| Crystal | Symmetry | Case | experimental value | Theory | Remark | Result |
|---|---|---|---|---|---|---|
| BaSi2O2N2 | P2_1 | - | - | r2SCAN meta-GGA | - | net magnetic moment μ 0.00 μB per atom |
| LuSc2Co | Cmcm | - | - | DFT (PBEsol) | - | mass density 6.59 g cm⁻³; density of states at the Fermi energy 1.34 per eV per atom |
| Cu3Rh4O8 | C2/m | - | - | r2SCAN meta-GGA | - | calculated electronic band gap 0.00 eV |
| ThHfBr8 | C2 | - | - | HSE06 hybrid DFT | - | calculated electronic band gap 3.18 eV |
| Ba2Ca2P2O | I4/mmm | - | - | r2SCAN+rVV10 | - | net magnetic moment μ 0.00 μB per atom |
| iron(III) iodide (FeI3) | R-3 | - | - | r2SCAN+U+rVV10 | - | largest atom-resolved magnetic moment 3.88 μB; spontaneous magnetization 0.00 T; energetic preference for ferromagnetism over the lowest-lying alternative ordering -10 meV per magnetic atom |
| sodium lanthanum oxide (NaLaO2) | I4_1/amd | - | - | G0W0 with the Bethe-Salpeter equation (from r2SCAN) | - | calculated E_g^opt (G0W0+BSE) 4.83 eV; lowest zero-momentum exciton energy E_X (G0W0/BSE) 4.83 eV; calculated binding energy of the exciton associated with the optical gap 0.36 eV |
| Rb5Ni2Pd3F15 | P6_3/mmc | - | - | r2SCAN+U | - | calculated minimum vertical gap between the valence and conduction bands 2.11 eV |
| IrZn | R-3m | - | - | r2SCAN meta-GGA | - | net magnetic moment μ 0.00 μB per atom |
| Tl4TeO5 | P-1 | - | - | r2SCAN+rVV10, averaged at 300 K | - | average hole effective mass 1.12 m0 |
| TiCrH4 | R-3m | - | - | r2SCAN meta-GGA | - | net magnetic moment μ 0.00 μB per atom |
| K5NiGe2O8 | P-1 | - | - | r2SCAN+U | the magnetic order is undecided | net magnetic moment μ 0.06 μB per atom |
| TiFe6Si3 | R3m | - | - | r2SCAN meta-GGA | - | formation energy -0.32 eV per atom |
| MnOs | P63/mmc | - | - | r2SCAN meta-GGA | - | formation energy -0.02 eV per atom |
| Ba2LuO3F | Pnma | - | - | HSEsol | - | calculated minimum vertical gap between the valence and conduction bands 4.90 eV; mass density 6.99 g cm⁻³; energy relative to competing phases 10 meV atom⁻¹ |
| La2IrSi | Pmn2_1 | - | - | r2SCAN meta-GGA | - | net magnetic moment μ 0.00 μB per atom |
| Sr2CaBr6 | Pnma | - | - | r2SCAN+rVV10 | - | net magnetic moment μ 0.00 μB per atom |
| ScOs2B2 | Fddd | - | - | r2SCAN meta-GGA | - | net magnetic moment μ 0.00 μB per atom |
| Ni7O8 | Pmmm | - | - | r2SCAN+U | - | volume per atom 9.5 Å³/atom |
| KCuZrSe3 | Cmcm | - | - | DFT (PBE) | - | formation energy -1.14 eV per atom |
| PdH | Fm-3m | - | cohesive energy = 3.29 eV per atom | r2SCAN meta-GGA | - | mass density 10.34 g cm⁻³; energy relative to competing phases 51 meV atom⁻¹; E_coh 3.28 eV per atom; density of states at the Fermi energy 0.22 per eV per atom |
| γ′-Ni3Ga | - | u: 6.8, j: 0.88, double counting: fixed, kelvin: 600 | - | PBEsol+DMFT at 600 K with U = 6.8 eV, J = 0.88 eV and a fixed double counting | - | magnetic-ion PDOS normalized to the total DOS at the poorer DMFT gap edge (0 when the gap is absent or determined by a wide band) 0.0 % |
| PdCrO2 delafossite | - | - | - | r2SCAN+U | - | formation energy -1.67 eV per atom |
| rubidium tetrathiophosphate (Rb3PS4) | Pnma | - | - | HSEsol | - | formation energy -1.12 eV per atom |
| CdI2-type platinum dioxide | - | compare: structure | PtO2 (phase not stated): formation enthalpy = -133.98 kJ/mol (298 K) | DFT (PBE) | - | V_atom (PBE) 14.72 Å³/atom; PBE formation energy -0.478 eV per atom |
| Eu4PdPt3 | Pm | - | - | r2SCAN meta-GGA | - | formation energy -0.95 eV per atom |
| LiEu4B3N6 | Im-3m | - | - | DFT (PBE) | - | net magnetic moment μ 2.00 μB per atom |
| stannite-type copper cadmium tin selenide | - | - | - | r2SCAN meta-GGA | - | shear modulus G 22 GPa; E 59 GPa |
| Al2Si4O11 | P1 | - | - | r2SCAN meta-GGA | - | calculated minimum vertical gap between the valence and conduction bands 6.60 eV |
| ordered K0.5Li0.5N | P4_2/mmc | - | - | DFT (PBE) | - | net magnetic moment μ 0.09 μB per atom |
| lead cobalt tungstate (Pb2CoWO6) | C2/m | - | - | r2SCAN+U | - | formation energy -1.71 eV per atom |
| Nb5Au7 | P3m1 | - | - | r2SCAN meta-GGA | - | volume per atom 17.3 Å³/atom |